According to r2SCAN on a learned potential's geometries, an added oxygen atom in amorphous Mo2C (mean across supercells) (remark: a learned potential made the glass) has a mean hop length along the easiest endless path of 1.3 Å. According to optB86b-vdW, a bilayer of WSSe (S-W-Se from the bottom) on WSSe (Se-W-S from the bottom) in AbA CbC stacking (sites lettered from the bottom, anions in capitals) (remark: not checked against measurements; sensitive to the choice of valence shells) has a stacking energy relative to AbA BaB of 11.68 meV per unit cell and an interlayer spacing d (between the facing atomic planes) of 3.081 Å.